DFT results

Formula, Space group, Case, Theory, Mean atomic volume [Å³ per atom]
Ga4Al3PAs6, "R3m, No. 160", +3% uniaxial strain parallel to [0001], PBEsol, 22.8
GeGa2O4, "Ama2, No. 40", -2% (010) biaxial strain, r2SCAN, 14.3
YSI, "Pmmn, No. 59", -, r²SCAN+rVV10, 34.0
LaSc2In3N6, "P3m1, No. 156", -, PBEsol, 12.9